Calculated properties

[HSE06 hybrid DFT] monoclinic Au4Pd2Ti (space group C2/m), Mo replacing Ti, 1/4 substitution: ΔE_sub = 2.72 eV
[HSE06 hybrid DFT] monoclinic LaTe3Zr(001) surface (space group C2/m), 9.4 Å thick film: mean density of states in a window of roughly ±0.2 eV centred on EF = 0.472 states/eV per atom
[DFT (PBEsol)] tetragonal FeMo4Nb5(110) surface (space group P4/mmm), 9.0 Å thick film (remark: doubtful): mean density of states in a window of roughly ±0.2 eV centred on EF = 0.894 states/eV per atom
[DFT (PBEsol)] orthorhombic CdHg4S2Se3 (space group Imm2) (remark: without LO-TO splitting): maximum zone-center phonon frequency (no LO-TO splitting) = 251 1/cm
[HSE06 hybrid DFT] orthorhombic Si3Ta5 (space group Fmmm), Ag replacing Ta (11-fold site), 1/20 substitution: ΔE_sub = 2.96 eV
[r2SCAN+SOC] tetragonal Ag2BaBi2 (space group P4/nmm): mean density of states in a window of roughly ±0.2 eV centred on EF = 0.303 states/eV per atom
[HSE06 hybrid DFT] cubic H6K2Mn (space group Fm-3m): unit-cell parameter a = 8.198 Å, density = 1.678 g/cm³, average nearest-neighbor distance = 1.928 Å, minimum nearest-neighbour distance = 1.642 Å
[MACE-MPA-0 (machine-learned potential)] hexagonal Ir3V (space group P6_3/mmc): C44 = 148.3 GPa, Poisson's ratio (Voigt–Reuss–Hill average) = 0.274, polycrystalline P-wave velocity = 5.640 km s⁻¹, speed of sound (shear waves, polycrystal) = 3.146 km s⁻¹, elastic-constant Debye temperature TD = 432.3 K
[WC] trigonal Cd2Se3Zn(10-10) surface (space group P31m), 18.8 Å thick film (remark: doubtful: it includes the strain energy of another functional's geometry): surface energy = 0.36 J/m²
[vdW-DF-cx] trigonal K3O9PbTa2 (space group P-3m1), Y replacing K (site 1 of 2), 1/6 substitution (remark: doubtful: it includes the strain energy of another functional's geometry): ΔE_sub = -6.75 eV
[DFT (PBEsol)] tetragonal GeLi2PbSe4 (space group I-42m): elastic-constant Debye temperature TD = 206.3 K
[SevenNet-0 (machine-learned potential)] Ni4In6BiSb (space group Amm2): B0 = 78 GPa
[HSE06 hybrid DFT] SrCuS2 (space group Cmcm), (001) surface, 9.0 Å film: computed smallest direct gap = 1.548 eV
[r2SCAN meta-GGA] hexagonal GaN2Zr3 (space group P6_3/mmc), P replacing N, 1/12 substitution: unit-cell parameter a = 3.278 Å, lattice parameter c = 19.47 Å, average bond length at the dopant site (6 nearest neighbors) = 2.470 Å, volumetric strain based on volume per atom = 2.575 %
[HSE06 hybrid DFT] orthorhombic CuF3Na(001) surface (space group Pnma), 5.4 Å thick film (remark: doubtful: two programs disagree under PBEsol): total magnetic moment per atom = 0.20 Bohr magnetons per atom
[HSE06 hybrid DFT] orthorhombic AlCaGa2InIr (space group Pmma) (remark: doubtful: it includes the strain energy of another functional's geometry): ΔHf = -0.58 eV atom⁻¹
[DFT (PBEsol)] MoP2 (space group Cmc21), Ti substituting for Mo, 1 in 12: mean density of states in a window of roughly ±0.4 eV centred on EF = 0.227 states/eV per atom
[DFT (PBEsol)] hexagonal CGe3Mo5 (space group P6_3/mcm), B replacing C, 1/4 substitution: mean density of states in a window of roughly ±0.4 eV centred on EF = 0.736 states/eV per atom
[DFT-LDA] monoclinic Bi6S2Se4Te3 (space group Cm): computed band-gap energy = 0.87 eV
[DFT (PBEsol)] UNi2As2 (space group P4/nmm), (100) surface, 6.2 Å film: average nearest-neighbor distance = 2.415 Å, slab thickness between the outermost nuclei = 4.798 Å, minimum nearest-neighbour distance = 2.262 Å
[DFT (PBEsol)] GdVO4 (space group I41/a), S substituting for O, 1 in 16: M_tot per cell = 28 μB, maximum local spin moment = 6.882 μB
[HSEsol] monoclinic Cd2P4Sr3(010) surface (space group C2/m), 8.6 Å thick film: computed band-gap energy = 0.78 eV
[vdW-DF2] trigonal Al6Ir3Rh (space group P3m1), neutral Al vacancy defect (site 3 of 6), vs. pure elements, 30 atoms/cell: defect formation energy = 2.47 eV
[DFT (PBEsol)] LaZnAs2 (space group P4/nmm), (100) surface, 6.1 Å film: surface energy = 0.81 J/m²
[M08-HX] monoclinic AgKMgS2 (space group P2/c), neutral antisite S on the Ag sublattice, 40 atoms per supercell: computed gap between the highest occupied and lowest unoccupied levels = 3.326 eV, M_tot per cell = 1 μB, maximum local spin moment = 0.324 μB
[SCAN] orthorhombic Ag2KO4Rb (space group Amm2): electron effective mass = 1.26 m_0
[DFT (PBEsol)] Mg3CuAl3Ge2 (space group P-62m) (remark: without LO-TO splitting): maximum zone-center phonon frequency (no LO-TO splitting) = 326 1/cm
[PET-OMat-S (machine-learned potential)] orthorhombic Al4Pd3Pt9 (space group Amm2): B0 = 196 GPa
[r2SCAN meta-GGA] Sc3Te4 (space group Pbam), S substituting for Te (4-fold site), 1 in 16: ΔE_sub = -1.03 eV
[optPBE-vdW] monoclinic ordered Cs0.2Rb0.8F(100) surface (space group C2/m), 17.4 Å thick film: conduction band minimum below the vacuum level = 1.99 eV
[r2SCAN meta-GGA] monoclinic CaGaI3 (space group C2/m): mean atomic volume = 41.5 A^3/atom
[r2SCAN meta-GGA] α-AgO3V(001) surface, 10.6 Å thick film: conduction band minimum below the vacuum level = 4.85 eV